crystal  space group  case  method  remark  result
tetragonal lithium cyanamide  I4/mmm, #139  Pr atom occupying a Li lattice site (PrLi), in the growth that favours it most  r²SCAN with HSE06 band edges  -  formation energy ΔEf with the Fermi level at the center of the bandgap 3.80 eV
tetragonal LaOCl  P4/nmm  (001) surface, ending in Cl over La, from the bulk band edges  DFT (r2SCAN)  -  VBM depth below vacuum 7.5 eV
BaAgSeF  P4/nmm  Ba vacancy, in the growth that favours it most  r²SCAN with HSE06 band edges  further charges may be stable  formation energy ΔEf with the Fermi level at the center of the bandgap 0.39 eV
LaV0.5As0.5O4  P2_1/c, #14  disordered solid solution  DFT (r2SCAN)  -  ⟨dNN(V–O)⟩ 1.71 angstrom; ⟨dNN(As–O)⟩ 1.69 angstrom
MnAl2Si  P63/mmc  (10-11) surface, ending in Al over AlSi  DFT (r2SCAN)  -  work function Φ 4.4 eV
α-PbO2-type tin dioxide  Pbcn, #60  S atom occupying an O lattice site (SO)  DD-RSH-CAM  further charges may be stable  ε(4+/2+) − Ev 2.39 eV; Ec − ε(4+/2+) 1.92 eV; ε(2+/0) − Ev 2.84 eV; Ec − ε(2+/0) 1.47 eV
cubic ScCu4In(110) surface  F-43m, #216  terminated by half a plane of Cu, with ScCu2In beneath  DFT (r2SCAN)  -  work function Φ 4.3 eV
orthorhombic HgZnS2(110) surface  Pmc2_1, #26  HgZnS2-terminated, with HgZnS2 beneath  DFT (r2SCAN)  -  outward relaxation of surface Zn atoms relative to the slab center -0.61 angstrom; outward relaxation of surface Hg atoms relative to the slab center -0.52 angstrom
La3Os2O10  C2/m  (001) surface, ending in O over La, from the bulk band edges  DFT (r2SCAN)  -  EA 3.5 eV
TiNb5C4  C2/m  -  DFT (r2SCAN)  -  enthalpy of formation -0.7 eV/atom
orthorhombic CdZnSe2(100) surface  Pnma, #62  CdSe-terminated, with Zn beneath  r²SCAN+rVV10  -  outward relaxation of surface Cd atoms relative to the slab center -0.90 angstrom; outward relaxation of surface Se atoms relative to the slab center 0.26 angstrom
rhombohedral Ca4NiO6(01-12) surface  R-3c, #167  terminated by half a plane of Ca, with O beneath, from the bulk band edges  hybrid DFT (HSE06)  -  VBM depth below vacuum 3.5 eV